crystal; space group; system; theory; remark; result
TlMnGeCl6; P312; -; r2SCAN+U+rVV10; -; "calculated minimum direct band gap 0.58 eV; calculated fundamental gap including spin–orbit effects 0.43 eV"
orthorhombic BT4 (BaTi₄O₉); Pmmn; Nb_{Ti} defect, site 4e at 0.25 0.54 0.69; DD-RSH-CAM; -; "Ec − ε(+/0) 1.24 eV; Ec − ε(0/−) 0.28 eV"
YAG (Y3Al5O12); Ia-3d; Fe on Y's site, in the growth that favours it most; r2SCAN with HSE06 band edges; -; "formation energy at the VBM for charge state 0 1.38 eV; formation energy at the VBM for charge state -1 4.92 eV; formation energy at the VBM for charge state -2 10.88 eV"
monoclinic technetium trioxide fluoride (TcO₃F); P2₁/c; at 300 K; r2SCAN+rVV10; -; "% of heat-carrying phonon scattering from 4ph processes 14; tunnelling contribution as a percentage of thermal conductivity 11"
tetragonal CuIrCa₂N; P4/mmm; -; r²SCAN; -; "Vzz at the Ir nucleus -54.2 ×10²¹ V/m²; EFG asymmetry parameter η at the Ir site 0.00"
hexagonal InAuHf₄N₂; P-6m2; -; r²SCAN; -; "Vzz at the Au nucleus -54.1 ×10²¹ V/m²; EFG asymmetry parameter η at the Au site 0.00; modulus of the gold nuclear quadrupole coupling e²Qq/h 716 MHz; max. NQR freq. (Au) 358 MHz"
amorphous Nb₀.₉Hf₀.₁O₂.₄₅/1L-MoS₂; -; -; r²SCAN; "a learned potential made the glass; this method failed its lab check"; "dielectric layer mass density 4.241 g/cm3; optical dielectric constant of the insulator 4.220"
tetragonal barium titanate (110)/rhombohedral Sb₂TeSe₂(0001) stack; -; -; r2SCAN+rVV10; -; interfacial dipole energy -0.09 eV